Computed values

MgHg2Se3(010) surface (No. 44), d_slab = 12.9 Å / HSE06 / surface energy σ: 0.17 J m⁻²
Ca3MgIn4(110) surface (No. 123), d_slab = 5.3 Å / HSE06 (remark: doubtful: it includes the strain energy of another functional's geometry) / surface energy σ: 0.57 J m⁻²
BaRh2Zn2(100) surface (No. 139), d_slab = 4.5 Å / HISS (remark: doubtful: it includes the strain energy of another functional's geometry) / surface energy σ: 0.98 J m⁻²
Mg5In6Ga (Immm), (001) surface, 13.5 Å film / PBEsol / surface energy σ: 0.67 J m⁻²
LaZn2As2(10-11) surface (No. 164), d_slab = 9.7 Å / PBEsol / surface energy σ: 0.56 J m⁻²
Ba2PtSi(11-20) surface (No. 160), d_slab = 6.5 Å / r2SCAN+SOC (remark: doubtful: it includes the strain energy of another functional's geometry) / surface energy σ: 0.55 J m⁻²
BeZn2S3(010) surface (No. 44), d_slab = 21.9 Å / r2SCAN+D3(BJ)-ATM / surface energy σ: 0.73 J m⁻²
TiNi2Si3(101) surface (No. 139), d_slab = 11.0 Å / r2SCAN+rVV10 (remark: doubtful: it includes the strain energy of another functional's geometry) / surface energy σ: 2.20 J m⁻²
barium triselenide(001) surface (No. 63), d_slab = 14.6 Å / PBEsol / surface energy σ: 0.25 J m⁻²
MgHfZrZn (P4mm), (110) surface, 6.5 Å film / HISS+SOC (remark: doubtful: it includes the strain energy of another functional's geometry) / surface energy σ: 1.63 J m⁻²
Ga2PSb (Cm), (010) surface, 8.2 Å film / r²SCAN / surface energy σ: 0.61 J m⁻²
Ca2ZnN2(100) surface (No. 139), d_slab = 3.6 Å / LDA / surface energy σ: 1.10 J m⁻²